DFT results

4H-SiC, silver-for-silicon substitution (Ag_Si), 4H polytype, charge 0, spin 3/2, on the hexagonal site of Si, about C3v symmetry, nucleus: Si with 4 C at 1.85 to 1.88 Å, 3.12 Å from the atom with the most spin, mean of 3 alike by HSE06 (remark: the isotropic part lacks core polarization) -> eigenvalue of A(²⁹Si) closest to zero 4.65 MHz, ²⁹Si hyperfine parameter A2 (principal values ordered by magnitude) 5.10 MHz, ²⁹Si principal hyperfine coupling constant of largest magnitude 5.26 MHz
diamond cubic Si (Fd3̄m), copper–tin defect pair (Cuᵢ–Sn_Si), charge 0, spin 1/2, about C2v symmetry, nucleus: Si with 4 Si at 2.34 to 2.36 Å, 4.77 Å from the atom with the most spin, mean of 2 alike by HSE06 (remark: probably depends on the cell's size; the isotropic part lacks core polarization) -> eigenvalue of A(²⁹Si) closest to zero -51.4 MHz, ²⁹Si hyperfine parameter A2 (principal values ordered by magnitude) -51.5 MHz, ²⁹Si principal hyperfine coupling constant of largest magnitude -55.9 MHz